Calculated properties

With r2SCAN+rVV10 with HSE06 band edges, we obtain for the hexagonal indium nitride (11-20)/cubic indium phosphide (110) interface, lattice match 2 an Ev(InN) - Ev(InP) of -0.777 eV and an Ec(InN) - Ec(InP) of -1.47 eV.
With r2SCAN+rVV10, we obtain for a film of fcc silver(111) on orthorhombic Ag3PSe4(010) (remark: this method failed a lab check: work of separation) a work of separation (WoS) of 0.977 J/m^2.
In the lab, Fe3B (phase not stated) shows a saturation magnetisation of 1.6 T (spontaneous magnetisation, approximate). With r2SCAN meta-GGA, we obtain for orthorhombic Fe3B a largest local moment of 2.67 Bohr magnetons, a magnetization of 2.10 T, an unsigned degree of spin polarisation at EF of 22 % and an energetic preference for ferromagnetism over the lowest-lying alternative ordering of 220 meV per magnetic atom.
Calculations on a film of tetragonal KInTe2(110) on trigonal titanium disulfide (0001) with r2SCAN+rVV10 yield a work of separation (WoS) of 0.318 J/m^2, a minimum interfacial distance of 3.06 Å and an interfacial dipole of -2.40 eV.
With r2SCAN+rVV10, we obtain for a film of fcc nickel(100) on oP10-CrB4(101) a work of separation (WoS) of 4.38 J/m^2, a minimum interfacial distance of 1.96 Å and a ΔΦ (Ni relative to CrB4) of -0.280 eV.
With r2SCAN+rVV10 with HSE06 band edges, we obtain for I-42d CuInS2(110) on F-43m TiPtSn(110) an Ev(CuInS2) - Ev(TiPtSn) of -0.602 eV and an Ec(CuInS2) - Ec(TiPtSn) of -0.619 eV.
Calculations on Pnma NiSi(111) on I-42d ZnSnSb2(110) with r2SCAN+rVV10 yield a minimum interfacial distance of 2.42 Å and an interfacial dipole of -0.0145 eV.
Calculations on a film of fcc silver(100) on L-Mg2NF(001) with r2SCAN+rVV10 (remark: this method failed a lab check: work of separation) yield a work of separation (WoS) of 1.18 J/m^2.